Simulation summary

compound  system  theory  Bader charge of the Co atom [e]  total Bader charge of the ligands [e]  Co atom outward displacement [Å]  shortest cobalt–surface bond length [Å]  CN of Co to the surface (remaining bonds, excluding ligands)
CoO (100) surface, no adsorbates  top Co atom (originally bonded to 5 O) carrying 2 Cl (the surface has 2 H on its O atoms), surface unit cell of 1.42 nm²  r²SCAN+rVV10  1.17  -1.31  1.15  1.99  2